At the rMS-RPBEl level, a neutral silicon vacancy (V_Si) (6-fold site) in hexagonal Ni2Si3 (P63/mmc) (40-atom cell) shows a density of states within about 0.4 eV of the Fermi level of 0.332 states/eV per atom.

According to rev-vdW-DF2, a neutral nitrogen vacancy (V_N) (site 5 of 5) in monoclinic ordered In0.8Al0.2N (Cm) (30-atom cell, from the pure elements) (remark: doubtful: it includes the strain energy of another functional's geometry) has a defect formation energy of 2.18 eV.

According to PBEsol, As substituting for Se (next to 4 Zn) in HgZn2SSe2 (Imm2) (1 in 10) has a calculated widest gap near the Fermi level of 0.316 eV and a calculated gap between filled and empty levels of 0.000 eV.

At the HSE06+D3(BJ) level, monoclinic RhSb3Se6S2 (C2/m) (remark: doubtful: it includes the strain energy of another functional's geometry) shows an energy of mixing from RhSb3S8 and RhSb3Se8 in the R-3m structure of 3.576 meV/atom.

At the PBEsol level, monoclinic MoCrNa2O4 (P2/m) (remark: doubtful) shows a density of states within about 0.4 eV of the Fermi level of 0.186 states/eV per atom, a spin polarisation near the Fermi level of -17.59 % and a largest spin moment on one atom of 2.127 μB.

According to HSE06, the (11-20) surface of CoRhF6 (R-3) (12.4 Å film) (remark: doubtful: it includes the strain energy of another functional's geometry) has a surface energy of 0.17 J/m2.

According to r2SCAN+SOC, a substitutional lithium impurity at the gold site (Li_Au) in hexagonal SnInAu (P63mc) (1 in 8) has a density of states within about 0.4 eV of the Fermi level of 0.377 states/eV per atom.

At the SevenNet-0 (machine-learned potential) level, a (100)-oriented tetragonal NaBGeO4 surface (I-4) (7.2 Å film) shows a surface energy of 0.82 J/m2.

According to r2SCAN+rVV10, a substitutional chromium impurity at the aluminum site (Cr_Al) in zinc-blende AlSb (1 in 16) (remark: doubtful) has a substitution energy of 1.77 eV.

At the r²SCAN level, a (101)-oriented tetragonal ZnBa2 surface (I4/mcm) (8.2 Å film) shows a mean distance to the nearest neighbour of 3.445 Å, a distance between the film's outermost nuclei of 6.267 Å and a shortest distance between two atoms of 3.385 Å.

According to r2SCAN+SOC, orthorhombic RhIrLa2Mg4 (Amm2) (remark: doubtful: it includes the strain energy of another functional's geometry) has an energy of formation of -0.48 eV/atom.

According to r²SCAN, tetragonal Mn5Nb4Zr (P4/mmm) has a volume of 14.5 Å³/atom.